First-principles data

We ran r2SCAN+rVV10 on an unsupported (001) nanosheet comprising 6 cationic layers of m-Hf0.5Zr0.5O2 (P21/c) (layered Hf/Zr ordering, 2 adsorbed NH3 per face, 27 Å² surface cell) (remark: not checked against measurements; sensitive to the arrangement of H; the k-mesh can miss a band edge) and found that its electron affinity (E_vac − bulk E_C), higher-E_vac face is 0.37 eV and its depth of the bulk conduction band minimum below vacuum on the lower-vacuum-level side is 0.19 eV.
When a free-standing (001) slab of polar orthorhombic (Pca21) ZrO2 with 2 cation layers (P along c, adsorption of 1 OH⁻ on the P+ surface and 1 H⁺ on the P− surface per 27 Å²) is calculated with one-shot HSE06 on r2SCAN+rVV10 orbitals and geometries (remark: not checked against measurements; it may have no barrier to the lower form; sensitive to the arrangement of H; only metastable; the k-mesh can miss a band edge), the electron affinity χ of the positively poled surface, referenced to the bulk conduction band minimum is 2.06 eV and the χ (bulk CBM, P⁻ surface) is 1.77 eV.
We ran one-shot HSE06 on r2SCAN+rVV10 orbitals and geometries on a free-standing (111) slab of polar orthorhombic (Pca21) HfO2 with 5 cation layers (c as the polar axis, biaxial strain of +1.5%, OH⁻/H⁺ adsorbed on the positive/negative polar surfaces, 1 each per 46 Å²) (remark: not checked against measurements; sensitive to the arrangement of H; the k-mesh can miss a band edge) and found that its electron affinity χ of the positively poled surface, referenced to the bulk conduction band minimum is 1.63 eV and its χ (bulk CBM, P⁻ surface) is 1.01 eV.
We ran r2SCAN+rVV10 on a free-standing (101) film of 6 cation layers cut from rutile (P42/mnm) TiO2 (bare) (remark: not checked against measurements; the k-mesh can miss a band edge) and found that its E_vac − E_CBM(bulk) averaged over both faces is 4.70 eV.